formula & space group & system & theory & remark & result \\
\hline
GaMe3 adsorbed on bare wurtzite ZnO(10-10) & - & molecular adsorption, coverage 0.75 nm⁻² & r2SCAN+rVV10 & partly dissociated, with a bond stretched by over 18% & shortest bond from adsorbate C to surface Zn 2.05 Å; shortest bond from adsorbate Ga to surface O 1.94 Å; largest Ga-C bond length change upon adsorption 0.388 Å; largest C-H bond length change upon adsorption 0.010 Å \\
H_O (one H on an O site) in amorphous In-Ga-Zn oxide with In:Ga:Zn = 2:1:3 & - & - & HSE06 (relaxed in HSE06) & a learned potential made the glass; not checked against measurements; leaves out levels buried in the valence band; some of its traps are shallow in r2SCAN, and may ionise in a larger cell & σ of the occupied KS defect level over sites, charge -1 0.30 eV \\
wurtzite GaN & P63mc & B on Ga's site next to interstitial N, charge +2, spin 1/2, about Cs symmetry, nucleus: Ga with 4 N at 1.91 to 2.00 Å, 2.78 Å from the atom with the most spin, mean of 4 alike & PBEsol on HSE06 geometries & the isotropic part lacks core polarization & A$_{iso}$(⁶⁹Ga) 110 MHz; b(⁶⁹Ga) (axial hf term, A∥ = a + 2b) 12.6 MHz \\
otherwise H-covered Ge(001) with a (2×1) reconstruction & - & reaction PH3(g) → PH2* + H* (dissociative adsorption) at the two atoms of one dimer (bare Ge and bare Ge), periodic surface cell, 2.56 nm² & rev-vdW-DF2//r2SCAN+rVV10 & not checked against measurements & precursor-state adsorption energy before reaction (negative = bound) -0.81 eV; energy of reaction, from isolated reactants to product -1.35 eV \\
SrRuO$_3$/t-BaTiO$_3$ (P4mm)/SrRuO$_3$ (001) junction with SrO-terminated electrodes at zero bias (short circuit) & - & 17 cation planes thick, ending in TiO2, cubic perovskite SrRuO3 strained to fit the film, abrupt single-domain model, with Al in place of all the outermost cations at its top interface, polarized toward the top interface, planes counted from the interface that the polarization points away from & r2SCAN+rVV10 & not checked against measurements & layer-averaged cation Bader charge (cation layer 7) 2.29 e; layer-averaged cation Bader charge (cation layer 8) 1.56 e; layer-averaged cation Bader charge (cation layer 9) 2.29 e; layer-averaged cation Bader charge (cation layer 10) 1.56 e; layer-averaged cation Bader charge (cation layer 11) 2.29 e; layer-averaged cation Bader charge (cation layer 12) 1.56 e \\
the reaction cyclo[C(CH2CH3)CH2CH2CH2CH2]* → cyclo[C(CH2CH3)CH2CH2CH2CH]* + H* on Mo(110) & - & - & optB88-vdW//rev-vdW-DF2 & the same calculation in rev-vdW-DF2 missed its lab check & E$_a$ from the adsorbed reactant 0.17 eV \\
a-InGaZnO (In:Ga:Zn = 1:1:4) & - & O atom (bonded to 1 In, 1 Ga and 1 Zn; to 1 In, 1 Ga and 2 Zn without the defect; 3.06 Å from the defect) at an O vacancy (charge +2; the missing O was bonded to 1 In and 3 Zn; nearest metals Zn at 1.9 Å, Zn at 2.1 Å, In at 2.2 Å, Zn at 2.5 Å and Zn at 3.6 Å) & r2SCAN & not checked against measurements; a learned potential made the glass; without the cell's charged background, about 0.2 eV higher per unit of positive charge; with the core hole its sign may differ & initial-state O 1s core-level shift (CLS) from the mean O binding energy in the defect-free film 0.45 eV; initial-state oxygen 1s core-electron binding energy minus that of the same atom without the defect 0.51 eV \\
amorphous Al$_2$O$_3$ surface with an OH density of 7.2 nm⁻² & - & reaction O-H* + MoO2Cl2 → O-MoO2Cl* + HCl at a full inhibitor layer of methanesulfonic acid (bound by MeSO3H + OH* → CH3SO3* + H2O; 3.6 per nm²), less one molecule per cell,, simulation cell cross-section 1.11 nm² & r2SCAN+rVV10 & one patch of a glass that a learned potential made; the slab has a lower form & Bader atomic charge of the O atom taking part in the reaction, at the transition state -1.37 e; Bader atomic charge of the H atom taking part in the reaction, at the transition state 0.52 e; Bader atomic charge of the Mo atom taking part in the reaction, at the transition state 2.56 e; Bader atomic charge of the Cl atom taking part in the reaction, at the transition state -0.61 e \\
HfO$_2$ (monoclinic, (001) orientation) on SiO$_2$ (amorphous) & - & Hf atom (bonded to 6 O at 1.88 to 2.73 Å; 2.6 Å from the defect's centre; 0.7 Å into the monoclinic HfO2 from the interface) at an O vacancy (charge +2; 2.6 Å into the monoclinic HfO2 from the interface) in a stack & PBEsol ΔSCF on HSE06 geometries & atoms' shifts narrowly missed their lab check; one small model of the interface; the frozen core made Hf's shifts 21% too large in test molecules & Hf 4f CLS vs. the average BE in the defect-free m-HfO$_2$ interior 0.46 eV; initial-state Hf 4f binding-energy shift with respect to the mean peak position inside the monoclinic HfO$_2$ without the defect 0.17 eV; final-state binding-energy shift ΔE$_{final}$ of Hf 4f w.r.t. the interior average of pristine monoclinic-phase HfO$_2$ 0.29 eV \\
indium zinc oxide (amorphous, 1 In per 2 Zn) & - & Zn atom (bonded to 4 O; 3.60 Å from the defect) (the lower in coupling of 2 such) at an O vacancy holding one H (charge -1; as H on metal; the missing O was bonded to 1 In and 3 Zn; nearest metals In at 1.9 Å, Zn at 1.9 Å, Zn at 2.3 Å, Zn at 2.4 Å and Zn at 3.6 Å) & HSE06 on r2SCAN geometries & such values missed their lab check; a learned potential made the glass; it may ionize in a larger cell; metals trap two of the electrons, and in HSE06 such forms are almost never as stable as charge +1 & electric quadrupole interaction constant C_Q(⁶⁷Zn) 22.9 MHz \\
amorphous InGaZnO$_4$ & - & Ga atom (bonded to 4 O; 2.88 Å from the defect) at interstitial H (charge -1; as H on metal; nearest metals In at 1.8 Å, Zn at 2.0 Å, Ga at 2.9 Å, Ga at 3.0 Å and Ga at 3.2 Å) & LAK on r2SCAN geometries & such values missed their lab check; a learned potential made the glass; usually not the lowest form at this charge; includes a lasting rearrangement of the glass & C_Q (e²qQ/h) of ⁷¹Ga 13.3 MHz \\
otherwise clean Si(001)-2×1 & - & reaction SiH3* → SiH2* + H* (decomposition of an adsorbed fragment; the group's H moves to a surface Si atom that is three or more bonds from its site, and its Si atom bonds to a surface Si atom that is two bonds from its site) at the two atoms of one dimer (Si-SiH3 and Si-H), 2.36 nm² cell & transition-state theory on rev-vdW-DF2//r2SCAN+rVV10 & r2SCAN+rVV10 missed its lab check on barriers; a bare dimer is flat rather than buckled in some state; a spin crossing wasn't calculated & base-10 logarithm of the barrier-crossing rate constant in s⁻¹ at 400 °C 5.0; base-10 logarithm of the barrier-crossing rate constant in s⁻¹ at 600 °C 6.7; base-10 logarithm of the barrier-crossing rate constant in s⁻¹ at 800 °C 7.8; base-10 logarithm of the barrier-crossing rate constant in s⁻¹ at 1000 °C 8.6 \\
SiOCH model surface of methylated a-SiO$_2$ (2.8 Si-CH$_3$/nm², 1.4 OH/nm²) & - & reaction O-H* + Ru(acac)3 → O-Ru(acac)2* + Hacac (Ru(acac)3 = tris(acetylacetonato)ruthenium) at a full inhibitor layer of acetic acid (bound by AcOH + OH* → C2H3O2* + H2O; 0.7 per nm²), simulation cell cross-section 1.45 nm² & optB88-vdW//r2SCAN+rVV10 & not checked against measurements; crowded by its periodic images; one patch of a glass that a learned potential made; the slab may have a lower form & transition-state energy relative to the adsorbed state 2.38 eV \\
reaction Rh(O$_2$CH)$_2$(g) + e⁻ → Rh(O$_2$CH)⁺(g) + O$_2$CH(g) + 2e⁻ & - & - & B2GP-PLYP-D3(BJ)//ωB97X-D3(BJ) & not checked against measurements & reaction threshold energy from thermochemistry at 0 K 12.45 eV \\
wurtzite Al$_{0.67}$Sc$_{0.33}$N doped with 2.08% Lu on the cation sites & - & relaxed lattice parameters and positions (zero stress), one Al$_{31}$Sc$_{16}$LuN$_{48}$ SQS, no configurational averaging & r2SCAN & not checked against measurements & unit-cell edge length a 3.277 Å; unit-cell parameter c 5.018 Å \\
Si(NHSiH$_3$)$_2$(OH)-NHSiH$_3$ + H2O reaction in aqueous solution (Si–N cleavage, silicon nitride cluster model) & - & 3 additional explicit water molecules, pure water, direct pathway without an adduct & DLPNO-CCSD(T)/CBS//B3LYP-D4 plus ωB97M-V/SMD solvation & this method missed its lab check; ωB97M-V's Si-N barriers are far below those from measured etch rates & overall free-energy barrier ΔG‡ (25 °C, largest climb from the reactants or any earlier minimum) 111.1 kJ mol⁻¹; per-bond log10 TST rate (rate in s⁻¹) in water alone at T = 25 °C -6.7 \\
Ta2AlC & P63/mmc & interstitial H, another low site, H next to 3 Ta and 3 Al and 1 C, 2.09 Å from the nearest ideal Ta site & r2SCAN & - & shortest H-Ta interatomic distance 2.07 Å; shortest H-Al interatomic distance 2.21 Å; shortest H-C interatomic distance 2.39 Å \\
wurtzite AlN with substitutional Mg on 18.8% of cations, charge-compensated by N vacancies on 6.25% of the N sublattice & - & stress-free, Al$_{39}$Mg$_9$N$_{45}$ SQS supercell, one configuration, monodomain & r2SCAN & not checked against measurements & elastic tensor component C$_{11}$ 310 GPa; elastic tensor component C$_{12}$ 120 GPa; elastic tensor component C$_{13}$ 100 GPa; elastic tensor component C$_{33}$ 246 GPa; elastic tensor component C$_{44}$ 95 GPa \\
aqueous conversion of [Hg(C3H4N2)(H2O)5]²⁺ (distorted octahedral, singlet, ligand bound by 1 ring N, protonated at ring N) to [Hg(C3H4N2)(H2O)3]²⁺ (seesaw, singlet, ligand bound by 1 ring N, protonated at ring N) & - & balanced by liquid water; ligand, in any protonation state: imidazole & LC-ωPBE-D3(BJ)/SMD//B3LYP-D4 with no outer waters & not checked against measurements & standard free energy change ΔG° at 25 °C -12.8 kJ mol⁻¹ \\
wurtzite GaN with 12.5% Ca and 12.5% Zr on the cation sublattice & - & 0 GPa, one Ga$_{36}$Ca$_6$Zr$_6$N$_{48}$ quasirandom supercell, spatially uniform +P to −P switching through P6_3/mmc & r2SCAN+rVV10 & not checked against measurements & ΔE$_{sw}$ (switching barrier) 277.0 meV per formula unit; total energy change on polarization reversal with the dopant configuration frozen -2.6 meV per formula unit; P$_s$ = ΔP/2 along the c axis 117.6 μC/cm2 \\
aqueous [Hg(OH)(H2O)3]⁺ & - & seesaw, singlet & ωB97M-V/SMD//B3LYP-D4 with 12 explicit outer waters & - & avg. total IAO charge on outer H₂O 0.28 e \\
bcc W Σ5 (210)[001] symmetrical tilt grain boundary with Mo impurity & - & area per solute atom of 0.90 nm² & RPBE & only its sign in r2SCAN was checked against measurements & Δ(2γ_int) per solute atom in the Rice-Wang model, solute in the as-cleaved position (negative = embrittling) -0.28 eV \\
amorphous Ga$_2$O$_3$ & - & O atom (bonded to 3 Ga; 3.70 Å from the defect) at an O vacancy holding one H (charge -1; as H on metal; the missing O was bonded to 4 Ga; nearest metals Ga at 1.2 Å, Ga at 1.5 Å, Ga at 3.2 Å, Ga at 3.4 Å and Ga at 3.4 Å) & LAK on r2SCAN geometries & such values missed their lab check; a learned potential made the glass; metals trap two of the electrons, and in HSE06 such forms are almost never as stable as charge +1 & ¹⁷O NMR quadrupolar coupling parameter C_Q 5.21 MHz \\
Al vacancy on Al-terminated D513 Ni2Al3(10-11) & - & without reconstruction, thermodynamically most stable termination & PBEsol & the same calculation in r2SCAN missed its lab check on pure metals' adatoms & migration barrier parallel to [010] 0.33 eV; activation energy for diffusion along [010] (formation + migration), stoichiometric crystal at 300 °C 0.81 eV; energy barrier to migration at right angles to [010] 1.02 eV; E$_f$ + E$_m$, diffusion ⊥ [010], stoichiometric, 300 °C 1.50 eV \\